DFT (r2SCAN) run on Ti6Ir7Al16 in Fm-3m, no. 225, Au_Ti center, site fraction 1/6 finished: energy of substitution = -0.22 eV
TM run on MgZrRh in P4/nmm, no. 129, Ag_Mg center, site fraction 1/18 (remark: doubtful: it includes the strain energy of another functional's geometry) finished: energy of substitution = 0.48 eV
DFT (r2SCAN) run on Ta2NbSi2 in P4/mbm, no. 127, Sc_Nb center, site fraction 1/6 finished: energy of substitution = -0.26 eV
DFT (LDA) run on alumina in Pm, no. 6, F_O center (site 8 of 9), site fraction 1/18 (remark: doubtful: it includes the strain energy of another functional's geometry) finished: energy of substitution = 3.05 eV